Simulation summary

compound, system, functional, remark, result
bare Ru(0001), "ordered monolayer of the thiol C6HF5S (R-SH → RS* + ½ H2, R = pentafluorophenyl), 2.65 molecules per nm², 1 per cell", rev-vdW-DF2, "not checked against measurements; a ring has leant over, and binds through its carbons", grafting energy per molecule from the vapour onto the ungrafted surface (favourable when negative) -2.80 eV; area-normalised energy of reaction between the uncoated substrate and the vapour (negative when exothermic) -7.4 eV/nm²
SeWS/SWSe bilayer of Janus WSSe in the AbA BcB configuration, "compressed along the stacking direction at 2 GPa, stacking written bottom first, anions in caps", r2SCAN+rVV10, not checked against measurements, valence band edge E_v at the zone centre relative to the vacuum above the top surface -4.638 eV; wavefunction weight on layer 1 from the bottom at the valence band edge E_v 46 %; wavefunction weight on layer 2 from the bottom at the valence band edge E_v 54 %; vacuum-aligned CBM at K (top-side vacuum reference) -3.585 eV; share of the CBM partial charge density in layer 1 from the bottom 100 %; share of the CBM partial charge density in layer 2 from the bottom 0.00 %
corundum (alumina), "lead on the aluminum site, charge 0, spin 1/2, about C3 symmetry, nucleus: O with 3 Al at 1.81 to 1.94 Å and 1 Pb at 2.10 Å, 2.1 Å from the atom with the most spin, mean of 3 alike", HSE, -, ¹⁷O A-tensor eigenvalue of smallest magnitude -64.7 MHz; intermediate-magnitude principal value of the ¹⁷O hyperfine tensor -64.8 MHz; ¹⁷O HFC principal value A_ii (greatest in magnitude) -148 MHz; core contribution to the ¹⁷O Fermi contact term 22.2 MHz
ZrF₄(1̄11) in the β phase, "reaction Zr(NMe2)2* + F* + HNMe2(g) → Zr(NMe2)3* + HF(g) at a top Zr atom (originally bonded to 6 F), 1.80 nm² slab cell", r2SCAN+rVV10, not checked against measurements; a state may be metastable, reaction energy of ligand uptake 1.44 eV